r²SCAN run on beta-Ge3N4, Ag_Ge center, 5.56% Ag-doped finished: lattice constant a = 8.057 angstrom, cell length c = 3.102 angstrom, avg. dopant–NN distance (4 neighbors) = 2.052 angstrom, relative variation of the volume per atom = 1.795 %
HSE06 run on monoclinic ZrTi2NiSi4 (Pm, no. 6), neutral V_Zr center, 32-atom supercell, elemental reference states (remark: doubtful: it includes the strain energy of another functional's geometry) finished: E_form = 3.4 eV
PBEsol run on hexagonal Ti3In3Al2 (P-62m, no. 189) finished: atomic volume = 18 Å³/atom
PBEsol run on PtCoO2 delafossite, Re_Co center, site fraction 1/7 (remark: doubtful: two programs disagree under PBEsol) finished: substitution energy = 2.3 eV
PBEsol run on tetragonal Ti5TaCo4 (110) (P4/mmm, no. 123), 6.3 Å thin film finished: magnetization M = 0.0 μ_B/atom
r²SCAN run on rhombohedral LaZnAsN (11-20) (R3m, no. 160), 5.9 Å thin film finished: E_surf = 0.8 J m-2
r²SCAN run on chalcopyrite MgGeP2, In_Mg center, site fraction 1/10 finished: lattice constant a = 5.755 angstrom, cell length c = 10.71 angstrom, avg. dopant–NN distance (4 neighbors) = 2.573 angstrom, relative variation of the volume per atom = 0.534 %
SOGGA run on Sc3AgAl3Ge2 (P31m), neutral Al-on-Sc antisite, 27-atom cell, from the pure elements finished: E_form = 2.1 eV
r²SCAN run on cubic YbNi2 (Fd-3m, no. 227) finished: near-Fermi-level density of states (DOS, window half-width ≈ 0.4 eV) = 0.731 states/eV per atom
PBEsol run on Zn4P6N12O (I-43m), In substituting for Zn, 1 in 8 finished: net magnetic moment of the simulation cell (spin only) = 1 Bohr magnetons, maximum site-projected spin moment = 0.176 Bohr magnetons
rev-vdW-DF2 run on PtTa2S2Se4 (C2/m) finished: atomic volume = 21 Å³/atom
HSE06 run on tetragonal La2Pd3CuAl4 (P-4m2, no. 115), neutral Al_Pd center (4-fold site), 30-atom supercell, elemental reference states (remark: doubtful: it includes the strain energy of another functional's geometry) finished: E_form = 0.9 eV
PBEsol run on YRuGa5 (P4/mmm), Co substituting for Ru, 1 in 4 finished: near-Fermi-level density of states (DOS, window half-width ≈ 0.4 eV) = 0.319 states/eV per atom
PBEsol run on cubic Sc3SiC (Pm-3m, no. 221), As_Si center, site fraction 1/7 finished: near-Fermi-level density of states (DOS, window half-width ≈ 0.4 eV) = 0.455 states/eV per atom
SOGGA11 run on Ba2Au4Ga3Sn (P-4m2), neutral Ga vacancy (4-fold site), 30-atom cell finished: near-Fermi-level density of states (DOS, window half-width ≈ 0.4 eV) = 0.483 states/eV per atom
PBEsol run on rhombohedral Co2MoSi3 (R3m, no. 160) finished: min. optical phonon freq. at Γ (imag. as negative) = 154.8 cm⁻¹
N12 run on hexagonal La3Co3Sb (0001) (P6_3/m, no. 176), 10.6 Å thin film finished: near-Fermi-level density of states (DOS, window half-width ≈ 0.2 eV) = 0.908 states/eV per atom, maximum site-projected spin moment = 0.010 Bohr magnetons
HSE06 run on tetragonal Sr2CuO2Cl2 (I4/mmm, no. 139), neutral V_Sr center, 35-atom supercell, elemental reference states (remark: doubtful: it includes the strain energy of another functional's geometry) finished: E_form = 7.2 eV
AM05 run on cubic CrAl7 (Fm-3m, no. 225) finished: near-Fermi-level density of states (DOS, window half-width ≈ 0.4 eV) = 0.509 states/eV per atom, spin polarisation in the vicinity of the Fermi level = -2.10 %, maximum site-projected spin moment = 2.872 Bohr magnetons
HSE12s run on tetragonal HfPd14Al (P4/mmm, no. 123), neutral C_i center, 32 atoms per supercell finished: near-Fermi-level density of states (DOS, window half-width ≈ 0.4 eV) = 0.502 states/eV per atom
vdW-DF-cx run on AlGaSiO5 (Cmc21) (remark: doubtful: it includes the strain energy of another functional's geometry) finished: ΔEf = -2.6 eV/atom
r2SCAN+rVV10 run on tetragonal CrGa3 (P4_2/mnm, no. 136), neutral V_Cr center, 32-atom supercell, Ga-rich conditions finished: E_form = 1.7 eV
PBEsol run on Zr2SeTe3, Nb substituting for Zr (next to 6 Te) in a sheet, 1 in 12 finished: electron work function = 4.9 eV
PET-OMAD-S (machine-learned potential) run on monoclinic RhPt2Bi4 (C2/m, no. 12), neutral V_Bi center (5-fold site), 28-atom supercell, elemental reference states finished: E_form = 2.4 eV